Calculated properties

1. GeSi5N8 [Pm], neutral Ge interstitial, 28-atom cell: HSE06@PBE theoretical maximum bandgap in the neighbourhood of the Fermi energy 3.257 eV, theoretical occupied-unoccupied gap 0.537 eV